Calculations on adsorbed Co(CO)3(NO) on a bare monoclinic HfO2 (-111) surface (molecularly adsorbed at 0.76 per nm²) with RPBE-D3//r2SCAN+rVV10 (remark: not checked against measurements) yield a binding energy to the surface (negative if bound) of -0.58 eV. With rev-vdW-DF2, we obtain for an ordered monolayer of the phosphonic acid C6H7O3P (R-PO(OH)2 → RPO3H* + ½ H2, R = phenyl) on bare Al(111) (3.63 molecules per nm², 1 per cell) (remark: not checked against measurements; a thicker slab binds a little more weakly) a SAM formation energy per molecule vs the unfunctionalized surface and gas-phase precursor (negative if exothermic) of -2.85 eV and an area-normalised energy of reaction between the uncoated substrate and the vapour (negative when exothermic) of -10.3 eV/nm². Calculations on a 6-atom Bi cluster on β-Si3N4(10-10) with 4.5 NH2 and 4.5 NH per nm² (lowest form found, unreacted with the surface) with rev-vdW-DF2 (remark: the same calculation in r2SCAN+rVV10 missed its lab check) yield a cluster binding energy per atom vs. separated adatoms on the surface (positive = bound) of 2.02 eV, a single-atom removal energy, referenced to an isolated adatom on the surface of 2.51 eV, a binding energy per atom relative to free atoms (positive = bound) of 2.36 eV, a fragmentation energy, N → 4 + 2 atoms, both fragments adsorbed of 0.81 eV and a fragmentation energy, N → 3 + 3 atoms, both fragments adsorbed of 1.59 eV. Calculations on the Ni_Al substitutional defect at the Al3Sc(111)/Ti(0001) coincidence-lattice interface (energetically most stable site, one solute per 0.87 nm², matched 1:4 in surface cells, 0° rotated, Ti at -1.6% and -1.6% strain) with DFT (r2SCAN) (remark: an idealized interface, with no sites tried inside the Ti) yield a nearest Al neighbour distance from the Ni solute of 2.75 Å, a nearest Sc neighbour distance from the Ni solute of 2.79 Å and an atomic volume of the Ni solute (Voronoi) of 16.0 Å3. With DD-PBE0 on HSE06 geometries, we obtain for F on N's site next to Zn on Ga's site in wurtzite GaN [P63mc] (charge 0, spin 1/2, about C1 symmetry, nucleus: F with 2 Ga at 1.98 to 1.99 Å and 1 Zn at 2.20 Å, part of the defect, 2.64 Å from the atom with the most spin) (remark: this charge is never the stable one) a ¹⁹F isotropic hfc constant of 1325 MHz, an anisotropic hf coupling A_aniso of ¹⁹F (A∥ = A_iso + 2A_aniso) of 88.1 MHz and a net spin within the atom's Voronoi cell of 0.126 electrons. Calculations on BN [P6_3/mmc] (hexagonal layered structure stretched along [2-1-10], all other stress components relaxed) with r2SCAN+rVV10 yield a volume strain εV in tension at ε = 15% of 10.3 %, a volume strain εV in tension at ε = 17.5% of 10.9 %, a volume strain εV in tension at ε = 18.8% of 12.5 %, a volume strain εV in tension at ε = 20% of 12.7 % and a volume strain εV in tension at ε = 22.5% of 13.5 %. With PBE0-D3(BJ)/SMD//B3LYP-D4, we obtain for HF-induced splitting of Cd(OH)(H2O)2-TeH (CdTe model cluster) at its Cd–Te bond under aqueous conditions (explicit solvation by 3 further H2O, 1 mol dm⁻³ etchant, mechanism in which the metal first coordinates the new ligand) (remark: this method missed its lab check; the change with temperature is unreliable; the metal has fewer neighbors than in many solids, so may react far more easily than its film; the metal may hold too few waters; ωB97M-V's barriers on metals are below measured ones) a log10 of the Eyring rate constant per bond (s⁻¹) at 80 °C and 1 M etchant of 1.7. With DFT (r2SCAN), we obtain for a Ga atom (bonded to 4 O; 3.80 Å from the defect) at an O vacancy holding one H (charge -1; as H on metal; the missing O was bonded to 1 In and 2 Zn; nearest metals Zn at 1.8 Å, Zn at 2.0 Å, In at 2.1 Å, In at 3.3 Å and Ga at 3.4 Å) in In-Ga-Zn oxide (amorphous, 3:1:2 metal atomic ratio) (remark: such values missed their lab check; a learned potential made the glass; it may ionize in a larger cell; metals trap two of the electrons, and in HSE06 such forms are almost never as stable as charge +1) a ⁷¹Ga quadrupole coupling constant (C_Q) of 14.6 MHz and an electric-field-gradient (EFG) asymmetry η of 0.74. With RPBE//rev-vdW-DF2, we obtain for the reaction SiH3CH3* → CH3* + SiH3* on Si-terminated NbSi2(10-12) precovered with 7.8 CH3O per nm² (1.53 nm² cell) (remark: not checked against measurements; the surface itself rearranges; an adsorbed state may be short-lived; the layer rearranges into a higher form than its reference, and a lower one may exist) a ΔEr (each adsorbed species calculated separately) of 1.90 eV. Calculations on the product complex of the gas-phase ligand exchange NiH(tmeda)Cl + AlH3 → NiH2(tmeda) + AlH2Cl (triplet; tmeda: tetramethylethylenediamine) with r2SCAN-D4//ωB97X-D3(BJ) (ωB97X-V for some structures) (remark: not checked against measurements; a ground state's spin is unsure) yield a H_rel (298 K, separated reactants as zero) of -180.1 kJ/mol. With optB88-vdW//rev-vdW-DF2, we obtain for the reaction SiCl* → Cl* + Si* on Si-terminated NiSi2(111) precovered with 15.6 Si per nm² (in-plane cell area 1.15 nm²) (remark: the same calculation in rev-vdW-DF2 missed its lab check on clean surfaces' barriers; the surface itself rearranges; the barrier may be too high, as the path starts above the reactants' lowest state) an activation barrier relative to the adsorbed reactant of 1.12 eV and an activation energy of the reverse reaction from the separately adsorbed products of 0.94 eV. Calculations on HCOO adsorbed on Ru(0001) precovered with 1.3 dmbd per nm² (1.59 nm² cell, dmbd: 2,3-dimethylbutadiene) with r2SCAN+rVV10//rev-vdW-DF2 (remark: the same calculation in rev-vdW-DF2 missed its lab check on clean surfaces) yield an energy of formation from H2O(g), CH4(g) and H2(g) of 0.65 eV.